Q: What does rev-vdW-DF2//r2SCAN+rVV10 give for the reaction [C4H9O3P]H* + RuO4 → [C4H9O3P]ORuO2(OH)* at a full inhibitor layer of butylphosphonic acid (bound by BuPO3H2 + OH* → PC4H10O3* + H2O; 3.4 per nm²), less one molecule per cell, on amorphous SiO2 with 4.1 OH per nm² (1.45 nm² cell) (remark: not checked against measurements; one patch of a glass that a learned potential made; the slab has a lower form)?
A: The transition-state energy (relative to the separated reactants) is 0.63 eV, the activation barrier (from the adsorbed state) is 1.09 eV and the reaction energy (from the separated reactants to the adsorbed products) is -0.97 eV.

Task: estimate the r2SCAN+rVV10 result for the reaction N-H* + RuO4 → N-RuO3(OH)* on NH2/NH-terminated amorphous Si3N4 (4.3 NH2/nm², 4.3 NH/nm²) (lateral cell area: 1.16 nm²) (remark: this method missed its lab check on barriers; a lower path may exist; a spin crossing wasn't calculated; its edge-sharing tetrahedra may be unusually reactive; one patch of a glass that a learned potential made; the slab has a lower form).
Answer: transition-state energy (relative to the separated reactants) 0.21 eV

Q: What does r2SCAN+rVV10 give for the reaction [C4H10O3P]H* + HfI4 → [C4H10O3P]HfI3* + HI at a full inhibitor layer of butylphosphonic acid (bound by BuPO3H2 → PC4H10O3* + ½ H2; 5.7 per nm²) on bare Ru(0001) surface (lateral cell area: 1.57 nm²) (remark: not checked against measurements; from a constrained structure, not a true saddle; the reference layer relaxed to a lower form)?
A: The transition-state energy (relative to the separated reactants) is 3.52 eV and the activation barrier (from the adsorbed state) is 4.05 eV.

Task: estimate the optB88-vdW//r2SCAN+rVV10 result for the reaction Ru(tmm)(CO)3 → C7H5O3Ru* + H* (by C-H scission; Ru(tmm)(CO)3 = tricarbonyl(trimethylenemethane)ruthenium) at a full inhibitor layer of ethanol (bound by EtOH → C2H5O* + ½ H2; 6.7 per nm²), less one molecule per cell, on bare W(110) surface (lateral cell area: 1.48 nm²) (remark: not checked against measurements; other bonds change too; the inhibitors move aside, over an unknown barrier; the reference layer relaxed to a lower form).
Answer: transition-state energy (relative to the separated reactants) 0.63 eV, activation barrier (from the adsorbed state) 1.04 eV, shift of the transition-state energy by the inhibitor (inhibited less uninhibited surface, each at its best site) 5.21 eV and reaction energy (from the separated reactants to the adsorbed products) 0.28 eV

Q: What does rev-vdW-DF2//r2SCAN+rVV10 give for the reaction O-H* + MoCl5 → O-MoCl4* + HCl at a full inhibitor layer of HCOOH (bound by HCOOH + OH* → CHO2* + H2O; 4.5 per nm²), less one molecule per cell, on amorphous Al2O3 with 7.2 OH per 100 Å² of surface (lateral cell area: 1.11 nm²) (remark: not checked against measurements; one patch of a glass that a learned potential made; the slab has a lower form)?
A: The transition-state energy (relative to the separated reactants) is 0.73 eV, the activation barrier (from the adsorbed state) is 2.03 eV, the shift of the transition-state energy by the inhibitor (inhibited less uninhibited surface, each at its best site) is 1.74 eV, the reaction energy (from the separated reactants to the adsorbed products) is -0.62 eV and the reaction energy (from the separated reactants to the separated products) is -0.17 eV.